MACE-MPA-0+D3(BJ) (machine-learned potential) predicts that Ba2ZrPbO6 [P4/mmm] has a VRH shear modulus G of 70.72 GPa, a Hill Young's modulus E_H of 179.9 GPa, a C11 of 225.3 GPa, a C12 of 97.65 GPa, a C13 of 72.59 GPa and a C33 of 248.6 GPa.
DFT-r2SCAN gives NaBiSe2 [P4/mmm] a D_calc of 6.268 g/cc, a mean nearest-neighbor separation of 2.887 Å, a lattice parameter along the a axis of 4.230 Å, a c lattice constant of 5.774 Å and an avg. NN distance at the Se site (6 neighbors) of 2.956 Å. Experiment gives NaBiSe2 (NaCl type, disordered cations, Fm-3m) a density of 6.4 g/cm³ (powder, pycnometer).
DFT-PBE gives Ba₂TiSnO₆ [P4/mmm] a lattice parameter along the a axis of 5.794 Å, a c lattice constant of 4.120 Å, a D_calc of 6.451 g/cc, a mean nearest-neighbor separation of 2.193 Å, a minimum first-shell distance around Ba of 2.897 Å and a distance from Ba to its farthest first-shell neighbor of 2.906 Å.
DFT-PBE predicts that Ba₃Ti₂SnO₉ [P4/mmm] (under an applied pressure of 12 GPa) has a calculated direct gap E_g,dir of 2.075 eV.
DFT (LDA) predicts that La2Ag4ZnPb [R-3m] has a D_calc of 9.482 g/cc, a mean nearest-neighbor separation of 2.897 Å, a lattice parameter along the a axis of 4.964 Å, a c lattice constant of 24.18 Å and an avg. NN distance at the Pb site (2 neighbors) of 3.136 Å.
DFT-PBEsol gives Nb2S5 [I4/mmm] an electronic density of states near the Fermi level (within about 0.2 eV) of 0.444 states/eV per atom.
revPBE predicts that Co₂Pd₂SiGe [P6̄m2] (under an applied pressure of 4 GPa) has an electronic density of states near the Fermi level (within about 0.2 eV) of 0.598 states/eV per atom.
DFT-PBE gives MnPtGa [P63/mmc] an electronic density of states near the Fermi level (within about 0.2 eV) of 0.578 states/eV per atom, a spin polarization P close to the Fermi level of -31.20 % and a maximum atom-resolved spin moment of 3.293 μB.
PET-MAD-S 1.6 (machine-learned potential) predicts that 21R-silicon carbide [R3m] (uniaxially strained by +0.75% along [11̄00]) has a strain energy of 0.769 meV/atom and a longitudinal stress in uniaxial tension (+) or compression (−) of 3.175 GPa.
DFT-PBEsol gives NiN₂O₆ [Pa3̄] a net spin moment of 0.22 μ_B/atom.
DFT-PBEsol predicts that TaVCo₄ [F4̄3m] (uniaxially strained by -2.4% along [001]) has a volume of 11.5 Å3/atom.
DFT-PBEsol gives monoclinic hafnia ((001) biaxial strain, ε_∥ = +2.4%, ε_⊥ = 0) a ⟨σ_∥⟩ (tension positive) of 12.05 GPa.